First-principles data

## clean (001)-oriented C54 TiSi2 surface, surface Ti atom (bonded to 8 Si, and to I and Hf of the adsorbate; level with the adsorbate-free surface's top heavy atom; one of 2 alike) beside intact adsorbed HfI4, surface coverage 0.64 nm⁻²
PBEsol ΔSCF on r²SCAN+rVV10 geometries results
remark: its lab check passed, but had no case like this; the thin slab distorts; the surface is metastable, as it has a lower form; its calibration, in a metal, may not carry over
BE(Ti 2p3/2) relative to the Fermi edge with single-line experimental calibration: 453.86 eV

## clean TiN(100) surface, surface Ti atom (bonded to 5 N, and to 2 C of the adsorbate; 0.3 Å above the adsorbate-free surface's top heavy atom) beside intact adsorbed tricarbonyl(2,3-dimethylbutadiene)ruthenium, surface coverage 0.86 nm⁻²
PBEsol ΔSCF on r²SCAN+rVV10 geometries results
remark: its lab check passed, but had no case like this; its calibration, in a metal, may not carry over
BE(Ti 2p3/2) relative to the Fermi edge with single-line experimental calibration: 454.88 eV